With r2SCAN-D4//ωB97X-D3(BJ), we obtain for gaseous HfPhCl3 (name: trichloro(phenyl)hafnium) (remark: not checked against measurements) a vertical ionization potential of 9.27 eV, an IE_ad of 8.74 eV, an EA_v of 0.83 eV, an adiabatic EA of 0.96 eV and an anion VDE of 1.85 eV.